DFT results

vdW-DF predicts that rhombohedral Mg2CaHgO4 (space group R3m) (15 GPa) has a calculated band gap of 1.74 eV.
PBEsol gives monoclinic FeCo2Pt (space group P2/m) (sheared by +3.38% between the [010] and [100] axes) a calculated band gap of 0.00 eV.